amorphous In-Ga-Zn oxide (In:Ga:Zn = 1:3:2), O atom (bonded to 1 In, 1 Ga and 1 Zn; 3.26 Å from the defect) at interstitial H (charge +1; as a hydroxyl; nearest metals Zn at 2.3 Å, In at 2.6 Å, Ga at 2.8 Å, Zn at 2.9 Å and Ga at 2.9 Å)
functional: LAK on r2SCAN geometries
remark: such values missed their lab check; a learned potential made the glass; includes a lasting rearrangement of the glass
C_Q (e²qQ/h) of ¹⁷O: 3.81 MHz

amorphous In-Ga-Zn-O (In:Ga:Zn = 3:1:1), O atom (bonded to 2 In and 1 Ga; 2.52 Å from the defect) at an O vacancy holding two H (charge +2; as one H on metal and a hydroxyl; the missing O was bonded to 4 In; nearest metals In at 2.1 Å, In at 2.5 Å, In at 2.6 Å, In at 3.1 Å and In at 3.7 Å)
functional: LAK on r2SCAN geometries
remark: such values missed their lab check; a learned potential made the glass
C_Q (e²qQ/h) of ¹⁷O: 5.06 MHz

amorphous In-Ga-Zn-O (In:Ga:Zn = 10:1:1), O atom (bonded to 2 In and 1 Ga; 2.76 Å from the defect) at an O vacancy (charge +2; the missing O was bonded to 4 In; nearest metals In at 2.1 Å, In at 2.4 Å, In at 2.4 Å, In at 2.7 Å and In at 3.6 Å)
functional: LAK on r2SCAN geometries
remark: such values missed their lab check; a learned potential made the glass
C_Q (e²qQ/h) of ¹⁷O: 2.80 MHz

amorphous In-Ga-Zn-O (In:Ga:Zn = 3:1:2), O atom (bonded to 1 In, 1 Ga and 1 Zn; 2.72 Å from the defect) at an O vacancy with one H 2.1 Å away (charge -1; as H on metal; the missing O was bonded to 3 In; the metals nearest to the vacant site are In at 1.8 Å, In at 2.1 Å, In at 2.5 Å, In at 3.7 Å and In at 3.7 Å)
functional: r2SCAN
remark: such values missed their lab check; a learned potential made the glass; the structure isn't a minimum in HSE06; it may ionize in a larger cell; metals trap two of the electrons, and in HSE06 such forms are almost never as stable as charge +1
C_Q (e²qQ/h) of ¹⁷O: -5.07 MHz
η (EFG): 0.60

amorphous In-Zn oxide (In:Zn = 1:1), O atom (bonded to 4 In; 3.00 Å from the defect) at an O vacancy (charge 0; the missing O was bonded to 2 In and 2 Zn; nearest metals In at 1.7 Å, In at 2.0 Å, Zn at 2.1 Å, Zn at 2.5 Å and In at 3.6 Å)
functional: HSE06 on r2SCAN geometries
remark: such values missed their lab check; a learned potential made the glass
C_Q (e²qQ/h) of ¹⁷O: -1.89 MHz

amorphous Ga-Zn-O with Ga:Zn = 2:1, O atom (bonded to 3 Zn; 3.56 Å from the defect) at interstitial H (charge +1; as a hydroxyl; nearest metals Ga at 2.4 Å, Zn at 2.4 Å, Ga at 2.6 Å, Ga at 3.1 Å and Ga at 3.3 Å)
functional: LAK on r2SCAN geometries
remark: such values missed their lab check; a learned potential made the glass
C_Q (e²qQ/h) of ¹⁷O: 3.96 MHz

amorphous In-Ga-Zn-O (In:Ga:Zn = 1:3:6), O atom (bonded to 1 Ga and 3 Zn at 1.82 to 2.41 Å), pristine structure from quench run 8
functional: LAK on r2SCAN geometries
remark: such values missed their lab check; a learned potential made the glass
C_Q (e²qQ/h) of ¹⁷O: 3.35 MHz

Ga₂O₃ in the amorphous state, O atom (bonded to 3 Ga; 2.41 Å from the defect) at an O vacancy with one H 2.6 Å away (charge -1; as H on metal; the missing O was bonded to 4 Ga; the metals nearest to the vacant site are Ga at 1.5 Å, Ga at 1.8 Å, Ga at 2.3 Å, Ga at 2.3 Å and Ga at 3.3 Å)
functional: r2SCAN
remark: such values missed their lab check; a learned potential made the glass; metals trap two of the electrons
C_Q (e²qQ/h) of ¹⁷O: 5.63 MHz
η (EFG): 0.45

amorphous In-Ga-Zn-O (In:Ga:Zn = 1:1:4), O atom (bonded to 1 In and 3 Zn; 3.95 Å from the defect) at interstitial H (charge +1; as a hydroxyl; nearest metals Zn at 2.3 Å, Ga at 2.6 Å, Ga at 2.7 Å, In at 2.9 Å and Zn at 2.9 Å)
functional: LAK on r2SCAN geometries
remark: such values missed their lab check; a learned potential made the glass
C_Q (e²qQ/h) of ¹⁷O: 2.55 MHz

amorphous In-Ga-Zn-O (In:Ga:Zn = 2:3:1), O atom (bonded to 2 Ga and 1 Zn; 2.72 Å from the defect) at interstitial H (charge -1; as H on metal; nearest metals Zn at 1.6 Å, Ga at 1.7 Å, Ga at 3.2 Å, Ga at 3.5 Å and Zn at 3.6 Å)
functional: LAK on r2SCAN geometries
remark: such values missed their lab check; a learned potential made the glass; usually not the lowest form at this charge
C_Q (e²qQ/h) of ¹⁷O: 3.99 MHz

amorphous In-Ga-O with In:Ga = 3:1, O atom (bonded to 3 In and 1 Ga; 3.00 Å from the defect) at an O vacancy with one H 2.6 Å away (charge -1; as H on metal; the missing O was bonded to 3 In; the metals nearest to the vacant site are In at 1.6 Å, In at 2.2 Å, In at 2.5 Å, In at 2.8 Å and Ga at 3.0 Å)
functional: HSE06 on r2SCAN geometries
remark: such values missed their lab check; a learned potential made the glass; it may ionize in a larger cell; metals trap two of the electrons, and in HSE06 such forms are almost never as stable as charge +1
C_Q (e²qQ/h) of ¹⁷O: 2.25 MHz

amorphous In-Zn-O with In:Zn = 1:2, O atom (bonded to 2 In and 2 Zn at 1.93 to 2.30 Å) (the lower in coupling of 2 such), pristine structure from quench run 4
functional: r2SCAN with semicore states
remark: such values missed their lab check; a learned potential made the glass
C_Q (e²qQ/h) of ¹⁷O: 2.09 MHz

amorphous In-Ga-Zn-O (In:Ga:Zn = 1:1:2), O atom (bonded to 1 In and 2 Zn; 3.63 Å from the defect) at an O vacancy (charge +2; the missing O was bonded to 2 In, 1 Ga and 1 Zn; nearest metals In at 2.3 Å, Zn at 2.5 Å, Ga at 2.8 Å, In at 2.8 Å and Ga at 3.0 Å)
functional: HSE06 on r2SCAN geometries
remark: such values missed their lab check; a learned potential made the glass
C_Q (e²qQ/h) of ¹⁷O: 4.36 MHz

amorphous In-Ga-Zn-O (In:Ga:Zn = 1:2:1), O atom (bonded to 3 Ga and 1 Zn; to 2 Ga and 1 Zn without the defect; 3.84 Å from the defect) at interstitial H (charge +1; as a hydroxyl; nearest metals Ga at 2.5 Å, Ga at 2.5 Å, Zn at 2.9 Å, In at 3.0 Å and In at 3.9 Å)
functional: HSE06 on r2SCAN geometries
remark: such values missed their lab check; a learned potential made the glass
C_Q (e²qQ/h) of ¹⁷O: 5.70 MHz

amorphous In-Ga oxide (In:Ga = 1:5), O atom (bonded to 1 In and 2 Ga; 2.60 Å from the defect) at interstitial H (charge +1; as a hydroxyl; nearest metals Ga at 2.4 Å, Ga at 2.6 Å, Ga at 2.9 Å, Ga at 2.9 Å and In at 3.1 Å)
functional: HSE06 on r2SCAN geometries
remark: such values missed their lab check; a learned potential made the glass; includes a lasting rearrangement of the glass; the sign means little, as η is near 1
C_Q (e²qQ/h) of ¹⁷O: -5.61 MHz

amorphous In-Ga-Zn-O (In:Ga:Zn = 5:1:6), O atom (bonded to 2 In and 2 Zn at 1.94 to 2.21 Å), pristine structure from quench run 5
functional: r2SCAN with semicore states
remark: such values missed their lab check; a learned potential made the glass
C_Q (e²qQ/h) of ¹⁷O: 1.92 MHz